DFT results

## amorphous HfO₂ with 6.7 OH per 100 Å² of surface, trichloro(cyclopentadienyl)hafnium adsorbed on a full inhibitor layer of acetylacetone (enol) (bound by Hacac + OH* → C5H7O2* + H2O; 3.3 per nm²), less one molecule per cell,, 1.19 nm² supercell
r2SCAN+rVV10 results
remark: one patch of a glass that a learned potential made
shortest distance from the molecule's Cl to the surface's H: 2.69 Å
height of the precursor's Hf above the undisturbed layer's top heavy atom: 1.4 Å
net Bader charge of the adsorbed molecule: 0.00 e

## amorphous SiO₂ with 4.1 OH per 100 Å² of surface, reaction O-[C10H23Si]* + HfCp(NMe2)3 → O-Hf(C5H5)(NMe2)2* + [C10H23Si]NMe2 (HfCp(NMe2)3 = (cyclopentadienyl)tris(dimethylamido)hafnium) at a full inhibitor layer of (dimethylamino)dimethyl(octyl)silane (bound by SiMe2(nOct)(NMe2) + H* → SiC10H23* + C2H7N; 2.8 per nm²), less one molecule per cell,, 1.45 nm² supercell
r2SCAN+rVV10 results
remark: not checked against measurements; one patch of a glass that a learned potential made; the reference layer relaxed to a lower form; the slab has a lower form
transition-state energy (relative to the separated reactants): 2.00 eV
activation barrier (from the adsorbed state): 2.84 eV
reaction energy (from the separated reactants to the adsorbed products): 0.82 eV
reaction energy (from the separated reactants to the separated products): 0.03 eV

## TiN(100) (clean surface), reaction [C7H6O]* + Mo(CO)6 → [C7H6O]Mo(CO)5* + CO at a full inhibitor layer of benzaldehyde (bound by benzaldehyde → benzaldehyde*; 2.2 per nm²), less one molecule per cell,, 1.78 nm² periodic slab, gas held at 10 Pa
transition-state theory on optB88-vdW//r2SCAN+rVV10 results
remark: not checked against measurements; with estimated vibrations
log10 of the reaction probability per collision (250 °C): -0.7

## clean W(110) surface, reaction Ru(tmm)(CO)3 → C7H5O3Ru* + H* (by C-H scission; Ru(tmm)(CO)3 = tricarbonyl(trimethylenemethane)ruthenium) at a full inhibitor layer of pyridine (bound by pyridine → C5H4N* + ½ H2; 4.7 per nm²), less one molecule per cell,, 1.48 nm² periodic slab, gas held at 10 Pa
transition-state theory on rev-vdW-DF2//r2SCAN+rVV10 results
remark: not checked against measurements; assumes that the H is carried off; the inhibitors move aside, over an unknown barrier; the top may be a constrained point on the way into the layer; with estimated vibrations
log10 of the net rate per site in s⁻¹, ignoring competing reactions (150 °C): -2.1
log10 of the net rate per site in s⁻¹, ignoring competing reactions (250 °C): -2.3
log10 of the net rate per site in s⁻¹, ignoring competing reactions (350 °C): -2.5

## bare Ru(0001), reaction HfCl4 → HfCl3* + Cl* at a full inhibitor layer of acetone (bound by acetone → C3H5O* + ½ H2; 4.4 per nm²), 1.57 nm² cell
rev-vdW-DF2//r2SCAN+rVV10 results
remark: not checked against measurements; the inhibitors move aside, over an unknown barrier
reaction energy (from the separated reactants to the adsorbed products): -1.05 eV